First-principles data

With SCAN, we obtain for tetragonal YCoIn5 in No. 123 (+1.6% uniaxial strain along [001]) a density of states within about 0.2 eV of the Fermi level of 0.332 states/eV per atom.